Simulation summary

GeO₁₂SnTi₄ (C222, No. 21) by HSE06 (remark: doubtful: it includes the strain energy of another functional's geometry) -> energy relative to the composition-weighted average of Ti₂SnO₆ and Ti₂GeO₆ in their C222 forms 2.324 meV atom⁻¹
indium gallium magnesium oxide (InGaMgO₄) (R3m, No. 160), Pb_{In}, 1 of 4 replaced by r2SCAN -> a-axis length 3.370 Å, cell length c 25.37 Å, mean distance between the dopant and its 6 nearest neighbours 2.325 Å, change in average atomic volume 2.349 %
C54 TiSi2 (Fddd), Sb substituting for Si, under +2.4% of biaxial strain in the (001) plane, 6.25% Sb by r2SCAN -> density of electronic states g(E) within roughly 0.4 eV on either side of the Fermi level 0.314 states/eV per atom
(0 1 0)-oriented GeNi₂Si surface (Pmc2₁, No. 26), slab thickness = 11.3 Å by r2SCAN (remark: doubtful: it includes the strain energy of another functional's geometry) -> γ_surf 2.18 J m-2
Ge₃Si₅ (Pm, No. 6) by LDA -> computed band-gap energy 0.42 eV
ferroelectric LiNbO3 (R3c) by HSE06@PBE -> computed band-gap energy 5.45 eV [experimental value: optical gap 3.78 eV]
LuYO3 (P3m1), (11-20) surface, 7.2 Å film by HSE06@PBE -> VBM depth below vacuum 5.79 eV
Cd2Zn3S5 (R3m), (11-20) surface, 7.9 Å film by rev-vdW-DF2 -> computed E_g (direct) 1.954 eV
Ag2CoSn (P4/nmm), (100) surface, 6.1 Å film by PBEsol -> mean nearest-neighbor separation 2.602 Å, slab thickness d between the centres of the outermost atoms 4.278 Å, shortest interatomic contact 2.457 Å
TaVC (P3m1), (11-20) surface, 7.5 Å film by r2SCAN -> density of electronic states g(E) within roughly 0.2 eV on either side of the Fermi level 0.694 states/eV per atom
Al₂AsSb (R3m, No. 160), Sn_{Al} (next to 3 As and 1 Sb), 1 of 14 replaced by PBEsol+D3 -> computed electronic gap between occupied and empty levels 0.000 eV
silver tantalum sulfide (AgTaS₃) (Cmcm, No. 63) by PBEsol -> density of electronic states g(E) within roughly 0.4 eV on either side of the Fermi level 0.064 states/eV per atom